[r²SCAN+rVV10] one N atom on free-standing graphene with a Stone-Wales defect (remark: barely checked against measurements; bonds of the sheet break open; new bonds form within the sheet): deepest-site energy with respect to half a N2 molecule = 1.26 eV, energy of the most stable site referenced to the pristine-sheet adatom = -3.06 eV